Computed values

We ran LAK on r²SCAN geometries on an O atom (bonded to 2 In and 1 Ga; to 2 In, 1 Ga and 1 Zn without the defect; 3.37 Å from the defect) at an O vacancy (charge +2; the missing O was bonded to 2 In and 1 Ga; nearest metals Ga at 2.1 Å, In at 2.4 Å, In at 2.8 Å, Ga at 3.5 Å and In at 3.8 Å) in a-InGaZnO4 (cooling rate 270 K/ps) (remark: such values missed their lab check; a learned potential made the glass; includes a lasting rearrangement of the glass; the sign means little, as η is near 1) and found that its oxygen-17 quadrupolar coupling C_Q is -4.68 MHz.